Simulation summary

[DFT (r2SCAN)] AuInGa2 (R3m): intensity reflection coefficient at 450 nm = 74 %, intensity reflection coefficient at 550 nm = 78 %, intensity reflection coefficient at 633 nm = 81 %, intensity reflection coefficient at 650 nm = 81 %
[DFT (r2SCAN)] Hf₂FePt (#123): intensity reflection coefficient at 450 nm = 47 %, intensity reflection coefficient at 550 nm = 49 %, intensity reflection coefficient at 633 nm = 49 %, intensity reflection coefficient at 650 nm = 49 %
[DFT (r2SCAN)] BaLaPd4In2 (P-6m2): intensity reflection coefficient at 450 nm = 38 %, intensity reflection coefficient at 550 nm = 41 %, intensity reflection coefficient at 633 nm = 51 %, intensity reflection coefficient at 650 nm = 56 %
[DFT (r2SCAN)] Sc₂RhAl₈ (#123): intensity reflection coefficient at 450 nm = 59 %, intensity reflection coefficient at 550 nm = 56 %, intensity reflection coefficient at 633 nm = 55 %, intensity reflection coefficient at 650 nm = 54 %